At the r2SCAN meta-GGA level, N8Ti3VZr2 (Cm) shows a mean distance from Ti to its 6 nearest neighbours of 2.064 Å and a mean distance from V to its 6 nearest neighbours of 2.022 Å. According to r2SCAN meta-GGA, Hf5Mo2N8Ti (P2/m) has a mean distance from Ti to its 6 nearest neighbours of 2.243 Å and a mean distance from Hf to its 6 nearest neighbours of 2.214 Å. At the r2SCAN meta-GGA level, C10HfTa4Ti3V2 (Pm) shows a mean distance from Ti to its 6 nearest neighbours of 2.189 Å and a mean distance from Hf to its 6 nearest neighbours of 2.247 Å. At the r2SCAN meta-GGA level, Hf3TiP5 (Cm) shows a mean distance from Ti to its 6 nearest neighbours of 2.541 Å and a mean distance from Hf to its 6 nearest neighbours of 2.589 Å. According to r2SCAN meta-GGA, O12Ta4TiV (Cm) has a mean distance from Ti to its 6 nearest neighbours of 2.070 Å and a mean distance from V to its 6 nearest neighbours of 2.081 Å.